DFT results

When hexagonal scandium tungsten silicide (ScWSi) (P-62m, #189) is calculated with r²SCAN, the energy of formation is -0.38 eV per atom.
When monoclinic copper vanadium rhenium oxide (Cu8V7ReO32) (Cm, #8) is calculated with r2SCAN+U+rVV10, the bulk modulus is 92 GPa.
We ran r²SCAN on RuBe2Zn (P4/mmm) and found that its mean energy of a set of vacancies is 0.96 eV.
We ran r2SCAN+rVV10 on the (211) surface of K2HgSnTe4 (I-42m) and found that its surface energy is 0.38 J/m².